formula & system & method & electron effective mass m* [m_e] \\
\hline
anti-Ruddlesden–Popper As$_{2}$Ba$_{4}$O & +2.4% biaxial strain parallel to (100) & PBEsol & 0.21 \\